DFT results

transition-state theory on rev-vdW-DF2//r2SCAN+rVV10 run on clean W(110), reaction AlMe3 → C3H8Al* + H* (by C-H scission; AlMe3 = trimethylaluminium) at a full inhibitor layer of acetic acid (bound by AcOH → C2H3O2* + ½ H2; 7.4 per nm²), less one molecule per cell,, lateral cell area 1.48 nm², under 10 Pa of gas (remark: not checked against measurements; the inhibitors move aside, over an unknown barrier; with estimated vibrations) finished: Arrhenius activation energy for reaction from the adsorbed state (250 °C) = 0.68 eV, log10 of the forward rate constant from the adsorbed state (s⁻¹) at 250 °C = 6.6, log10(k_−1/s⁻¹) for the reverse step at 250 °C = 7.1, log10 γ (γ = reaction probability per collision) at 250 °C = -12.6
r2SCAN+rVV10 run on NH3 adsorbed at a fluorinated α-Al2O3(0001) surface carrying 5.1 singly coordinated and 5.1 bridging F atoms per nm², associative (non-dissociative) adsorption at 0.73 nm⁻² (remark: a bond of the surface opens) finished: min. d(N–Al), adsorbate N to surface Al = 1.99 Å, shortest H-bond distance r(H···F), adsorbate N-H donor = 1.85 Å, largest change in N-H bond length on adsorption = 0.009 Å
r²SCAN run on InGaZnO4 (R3m) with [Ge_In] = 7.7×10²⁰ cm⁻³ (6.25% of all In sites), crystal with Ga and Zn in separate layers, periodic array of neutral dopants, at the undoped r2SCAN lattice, site symmetry 3m (remark: not checked against measurements) finished: average Ge nearest-neighbor distance = 1.965 Å, shortest distance from Ge to an atom in its first coordination shell = 1.956 Å, longest Ge nearest-neighbor bond length = 1.975 Å, off-site displacement of the germanium atom = 0.00 Å, ⟨dNN⟩ of the replaced atom in the pure host = 2.188 Å
HSE06 run on diamond cubic silicon (Fd-3m, No. 227), Cd at a substitutional site, charge 0, spin 1, about C3v symmetry, nucleus: Si with 4 Si at 2.31 to 2.36 Å, 2.31 Å from the atom with the most spin, mean of 3 alike (remark: the ground state is unsure) finished: Voronoi atomic spin population ρ = 0.009 electrons, Ns↑ − Ns↓ in the atom's PAW sphere = -0.001 electrons, d-orbital spin population in the atom's PAW sphere = 0.003 electrons